Computed values

monoclinic Mg2Sc2Pd3Pt9 (Cm) (42% unlike-species pairs, Cm ordering) was studied in DFT (PBEsol), where its calculated band gap equals 0.0 eV. Within r2SCAN meta-GGA, tetragonal RbBrF (I4/mmm) is found to have a reciprocal of the direction-averaged inverse hole effective mass of 2.158 m_e. orthorhombic Mg3MoN4 (Pmn21) ((010)-plane biaxial strain: +1.5%) was studied in HSE06 hybrid DFT, where its calculated min. direct gap equals 4.425 eV, its ΔE vs. the undeformed cell equals 3.485 meV per atom and its mean biaxial stress (tension positive) equals 3.039 GPa. Within N12, Pb2SnCd2Se5 (I4mm) is found to have a DOS near EF (about ±0.2 eV) of 0.100 states/eV per atom. BaSrHfS4 (Cmmm) (+0.5% biaxial strain in the (001) plane) was studied in DFT (PBEsol), where its ΔE vs. the undeformed cell equals 0.427 meV per atom and its mean biaxial stress (tension positive) equals 0.525 GPa. monoclinic C31H19N3 (Cc) (at a pressure of 4.5 GPa) was studied in rVV10, where its first-shell H bond distance (max.) equals 1.091 Å and its relative change in volume ΔV/V0 equals -16.71 %. Within AM05, cubic AuPF6 (Fm-3m) (in the unit cell of AuAsF6) is found to have a calculated band gap of 1.5 eV. orthorhombic Mn2Fe4CoNi5 (Pmm2) (+1% uniaxial deformation along [010]) was studied in PET-OMat-S (machine-learned potential), where its volume per atom equals 11 Å³/atom.